First-principles data

glassy Ga2O3, O atom (bonded to 3 Ga; 3.30 Å from the defect) at an O vacancy (charge 0; the missing O was bonded to 3 Ga; nearest metals Ga at 1.3 Å, Ga at 1.7 Å, Ga at 3.0 Å, Ga at 3.2 Å and Ga at 3.3 Å) by r2SCAN (remark: not checked against measurements; a learned potential made the glass; includes a lasting rearrangement of the glass; with the core hole its sign may differ) -> initial-state O 1s binding-energy shift (relative to its element's mean in the defect-free film) -0.27 eV, initial-state O 1s binding-energy shift (relative to the same atom without the defect) -0.32 eV
clean (100)-oriented TiN surface, reacted Si(nPr)Cl3 (split into C3H7Cl2Si (on Ti) and Cl (on Ti)), coverage 0.86 × 10¹⁴ cm⁻² by r²SCAN on r²SCAN+rVV10 geometries (remark: other products may be lower) -> work function with the adsorbate 3.80 eV
reaction CH2C* + O* → CHC* + OH* on the Mo(111) surface by RPBE//rev-vdW-DF2 -> activation barrier from the separately adsorbed reactants 0.92 eV
Ru(0001) surface with a 1/4 ML p(2×2) oxygen adlayer in hcp hollow sites, surface Ru atom (bonded to 9 Ru, and to Cl of the adsorbate; 1.2 Å below the adsorbate-free surface's top heavy atom) beside reacted HCl (split into Cl (on Ru) and H (on Ru)), coverage 0.99 × 10¹⁴ cm⁻² by PBEsol ΔSCF on r²SCAN+rVV10 geometries (remark: other products may be lower) -> core-level Ru 3d5/2 binding energy (from the Fermi level, calibrated to one measured line) 279.65 eV, core-level Ru 3d5/2 binding-energy shift (relative to the substrate's own line) -0.34 eV
Cl substituting for Sc at the coincidence interface of Al3Sc(111) with two sheets of graphene, one solute atom per 0.87 nm², matched at 3:16 surface cells, rotated by 30°, graphene strained by 1.8% and 1.8% by r²SCAN+rVV10 (remark: not checked against measurements; an idealized interface, with no sites tried inside the graphene; the solute relaxes over 1 Å off that site) -> segregation energy from a substitutional site in bulk Al3Sc (negative if bound) (most stable site) -2.77 eV
AlMo3 [Pm-3n, cubic], free-standing 0.79 nm diameter [100] nanowire, 16 atoms/cell, cell formula Al4Mo12, 300 K, I ∥ wire axis by PBEsol on rescaled r²SCAN geometries (remark: not checked against measurements) -> ballistic conductance (Fermi level shifted by -0.2 eV) 5.27 G₀, ballistic conductance (Fermi level shifted by -0.1 eV) 6.41 G₀, ballistic conductance (Fermi level shifted by +0.1 eV) 7.06 G₀, ballistic conductance (Fermi level shifted by +0.2 eV) 6.60 G₀
bare Co(0001), MoO2Cl2 adsorbed on a full inhibitor layer of 3-hexyne (bound by hexyne → C6H9* + ½ H2; 3.4 per nm²), less one molecule per cell,, 1.47 nm² cell by r²SCAN+rVV10 (remark: the reference layer relaxed to a lower form) -> shortest distance from the molecule's Mo to the surface's Co 2.30 Å, height of the precursor's Mo above the undisturbed layer's top heavy atom -2.1 Å, net Bader charge of the adsorbed molecule -1.30 e
InGaZnO4 (amorphous, low density, 5.53 g/cm³), O atom (bonded to 2 In, 1 Ga and 1 Zn; 3.91 Å from the defect) at interstitial H (charge +1; as a hydroxyl; nearest metals Zn at 2.3 Å, Zn at 2.4 Å, In at 2.5 Å, Ga at 2.7 Å and Ga at 3.4 Å) by r2SCAN (remark: not checked against measurements; a learned potential made the glass; without the cell's charged background, about 0.2 eV higher per unit of positive charge; with the core hole its sign may differ) -> initial-state O 1s binding-energy shift (relative to its element's mean in the defect-free film) 0.68 eV, initial-state O 1s binding-energy shift (relative to the same atom without the defect) 0.50 eV